Calculated properties

r2SCAN+U run on Fe2Ti8O19 in P-1 finished: spin-spiral energy gain over the lowest collinear state = 0.0 meV per magnetic atom, fractional lowering of the spin-twist energy by competing exchange = 10 %, deviation from collinearity of the nearest mutually rotated spins in the spin spiral = 0.00 deg, spin rotation per unit length along the spiral propagation direction = 0 ° per nm